DFT-r2SCAN gives YCu₃AgZn₂ [Fmm2, no. 42] an average nearest-neighbor distance around Ag (CN = 11) of 2.776 Å.